Simulation summary

gaseous Mo(NtBu)(NMe2)⁻, triplet, anion of: (tert-butylimido)(dimethylamido)molybdenum | ωB97X-D3(BJ) | Hirshfeld charge on Mo -0.01 e | Hirshfeld charge on the NtBu ligand -0.56 e | NMe₂ fragment Hirshfeld charge -0.43 e | Hirshfeld spin population ρ_spin(Mo) 2.05 | Hirshfeld ρ_spin(NtBu) -0.08 | integrated spin density on the dimethylamido moiety (Hirshfeld partitioning) 0.02
a (001) superlattice of rutile TiO2 and HfO2, 1 and 1 cation planes in turn, stress-free, space group Cmm2, the ideal rutile cell's axes a ≤ b | DFT-LDA (remark: not checked against measurements) | lattice parameter a 4.668 Å | b-axis length 4.668 Å | cell parameter along the c axis 3.095 Å | unit-cell volume per formula unit (V/Z) 33.71 Å3 | maximum deviation from 90° of the angles between lattice vectors 1.0 degrees
single Sb atom on freestanding 1T-ZrS2 monolayer with one S vacancy in the top S layer, TS for passing through the sheet | r2SCAN+rVV10 | sheet distortion energy (E_dist) 4.49 eV
gas-phase dissociative electron attachment e⁻ + WO2(OMe)2 → WO(OMe)2⁻ + O | B2GP-PLYP-D3(BJ)//ωB97X-D3(BJ) (remark: not checked against measurements) | thermochemical onset at 0 K 6.68 eV
Ir(C2H4)2Cp adsorbed on Ir(111) | optB88-vdW//rev-vdW-DF2 (remark: the same calculation in rev-vdW-DF2 missed its lab check) | formation energy (against Ir(C2H4)2Cp(g)) -1.12 eV | energy of formation from Ir(s), CH4(g) and H2(g) 9.63 eV
β-Si3N4(0001) terminated with 6.0 OH nm⁻² and 6.0 NH nm⁻², ordered monolayer of the silanetriol C6H8O3Si (O-H* + R-Si(OH)3 → O-Si(OH)2R* + H2O, R = phenyl) | rev-vdW-DF2 (remark: not checked against measurements; the silanes aren't cross-linked; a small difference, which magnifies errors) | reaction energy per additional molecule as coverage goes from 2.00 to 4.00 nm⁻² (negative if favourable) -0.6 eV
otherwise H-covered Si(110), reaction Si2H5* → SiH* + SiH4(g) (elimination from an adsorbed fragment; the group's SiH3 leaves with one of its own H atoms) at two bonded surface atoms (Si-Si2H5 and Si-H), 1.25 nm² cell | rev-vdW-DF2//r2SCAN+rVV10 (remark: not checked against measurements) | reaction energy to the separated products 1.92 eV
bare m-HfO2(-111) surface, one impact of a neutral 5 eV O atom, projectile launched perpendicular to the surface, aimed to miss oxygen 1.2 Å deep by 0.80 Å and hafnium 1.2 Å deep by 1.59 Å, 0 K substrate, depths taken from the highest host atom, negative above it | r2SCAN molecular dynamics (remark: the total energy wasn't well conserved; one trajectory, not a mean) | potential energy gained by the system at time 46.1 fs 1.24 eV | potential energy gained by the system at time 70.5 fs 1.69 eV | potential energy gained by the system at time 94.2 fs 2.24 eV | potential energy gained by the system at time 133 fs 1.53 eV | potential energy gained by the system at time 201.3 fs 1.68 eV | potential energy gained by the system at time 237 fs 0.36 eV